bare TiN(100), reacted trisilylamine (rearranged), coverage 0.86 per nm² / r²SCAN on r²SCAN+rVV10 geometries (remark: other products may be lower) / work function (WF) of the surface with the adsorbed species: 3.43 eV
surface step RuCl2(CO)3* + B* → RuCl(CO)3* + BCl* on the (0001) face of ruthenium / r²SCAN+rVV10//rev-vdW-DF2 (remark: the same calculation in rev-vdW-DF2 missed its lab check) / barrier height from the separately adsorbed reactants: 0.68 eV
CF adsorbed on Ir(111) / rev-vdW-DF2 / net QTAIM charge on the adsorbate: -0.34 e / ΔΦ_ads at an area of 1.03 nm² per adsorbate: 0.06 eV / maximum harmonic vibrational wavenumber of the adsorbate: 1136 cm^-1
wurtzite aluminum nitride (space group P6_3mc, #186), iron interstitial defect, +1 charge state with 3 unpaired e⁻ / r²SCAN + T-matrix (remark: not checked against measurements; the defect's scattering is probably a little low; a weak resonance can come from the cell's size; leaves out scattering by the defect's spin or reorientation) / phonon frequency at the scattering resonance: 4.9 THz